DFT results

| formula | system | method | remark | closest nonbonded contact between adsorbate Cl and surface Ta [Å] | largest Δr(Si–Cl) upon adsorption [Å] |
|---|---|---|---|---|---|
| SiCl4 adsorbed on amorphous Ta2O5 with 4.7 OH per nm² | coverage 0.79 per nm², intact | r2SCAN+rVV10 | one small patch, and a learned potential made the glass; the surface is metastable, as it has a lower form; at best metastable, as a reacted form is lower in r2SCAN+rVV10 | 3.98 | 0.010 |